According to ωB97X-D3(BJ), gaseous RhCp(NCMe)⁺ (doublet, rearranged, cation of: (acetonitrile)(cyclopentadienyl)rhodium) has a shortest Rh–C interatomic distance of 2.138 Å and a distance between Rh and N of 2.047 Å.